transition-state theory on r2SCAN+rVV10 gives the reaction OH* + MeSO3H → O3SMe* + H2O (surface group's replacement) on hydroxylated α-cristobalite SiO₂(101) with 4.9 single silanols per nm² (1.63 nm² cell) (remark: not checked against measurements) a log10 of the rate of crossing the barrier in s⁻¹ (from the gas at 1 Torr, per free site, 200 °C) of 0.4, a log10 of the rate of crossing the barrier in s⁻¹ (from the gas at 1 Torr, per free site, 300 °C) of 0.4, a log10 of the rate of crossing the barrier in s⁻¹ (from the gas at 1 Torr, per free site, 400 °C) of 0.4, a log10 of the rate constant of crossing the barrier in s⁻¹ (from the adsorbed state, 100 °C) of -0.5, a log10 of the rate constant of crossing the barrier in s⁻¹ (from the adsorbed state, 200 °C) of 2.2 and a log10 of the rate constant of crossing the barrier in s⁻¹ (from the adsorbed state, 300 °C) of 4.0. transition-state theory on ωB97M-V//r2SCAN+rVV10 with a CCSD(T) cluster correction gives the reaction Si3H8(g) + H* → SiH3* + Si2H6(g) (exchange with a surface group; the molecule's Si atom gives one of its own H atoms to the leaving group, and takes the surface's) at a surface Si atom on H-passivated Si(001)-(2×1) with −3.0% biaxial in-plane strain (2.22 nm² cell) (remark: not checked against measurements; a higher saddle may lie on the way; a lower path may exist) a log10 of the rate of crossing the barrier in s⁻¹ (from the gas at 1 Torr, per free site, 400 °C) of -10.5, a log10 of the rate of crossing the barrier in s⁻¹ (from the gas at 1 Torr, per free site, 600 °C) of -7.7, a log10 of the rate of crossing the barrier in s⁻¹ (from the gas at 1 Torr, per free site, 800 °C) of -5.9, a log10 of the rate of crossing the barrier in s⁻¹ (from the gas at 1 Torr, per free site, 1000 °C) of -4.6, a log10 of the rate constant of crossing the barrier in s⁻¹ (from the adsorbed state, 400 °C) of -2.3 and a log10 of the rate constant of crossing the barrier in s⁻¹ (from the adsorbed state, 600 °C) of 1.3.